Simulation summary

[r2SCAN meta-GGA] AlCuIrRu(110) slab (space group P4mm), film 4.0 angstroms in thickness: surface energy = 2.2 J/m2